Computed values

Compound & Space group & Method & Bulk modulus B [GPa] \\
\hline
FeRh4Zn2Sn & P4/mmm & r²SCAN & 201 \\
Sc$_3$Zn$_2$Al & Cmmm, #65 & r²SCAN & 81 \\
RhAuIn$_2$ & P4/mmm, #123 & r²SCAN & 127 \\
LiRhSn4 & I4/mcm & r²SCAN & 71 \\